Computed values

Formula; Space group; System; Method; Remark; Result
HfF4 bulk phase; C2/c; etch reaction HfF4(s) + 2 Hacnac(g) → HfF2(acnac)2(g) + 2 HF(g) (acnac = 4-iminopent-2-en-2-olate); ωB97M-V//r²SCAN+rVV10; only r2SCAN+rVV10 has a lab check's verdict; overall energy of reaction per atom etched 2.39 eV
tetragonal (P42/nmc) ZrO2 with La on 3.12% of the cation sites and Nb on 3.12% of the cation sites; -; stress-free, one quasi-random Zr30LaNbO64 cell; LDA; not checked against measurements; "smallest of the three pseudocubic lattice parameters 5.044 Å; intermediate-length cell edge in the pseudocubic setting 5.054 Å; largest pseudocubic lattice parameter 5.126 Å"
a-SiO2 with 4.1 OH/nm²; -; "reaction O-H* + (O)2BCl* → (O)3B* + HCl (later ligand exchange; following O-H* + BCl3 → O-BCl2* + HCl and then O-H* + O-BCl2* → (O)2BCl* + HCl; the grafted B is bonded to two O of the surface), 1.45 nm² surface cell"; ωB97M-V//r²SCAN+rVV10; "not checked against measurements; may be largely strain; one patch of a glass that a learned potential made"; "reaction energy including product desorption 1.47 eV; reaction energy ΔE before by-product desorption, products adsorbed 1.23 eV; desorption energy of the gaseous product 0.24 eV"
amorphous In-Zn-O with In:Zn = 1:5; -; O atom (bonded to 4 Zn at 1.93 to 2.07 Å), sample 2, generated by quenching, no defect introduced; HSE06 on r²SCAN geometries; "such values missed their lab check; a learned potential made the glass"; ¹⁷O NMR quadrupolar coupling parameter C_Q -1.43 MHz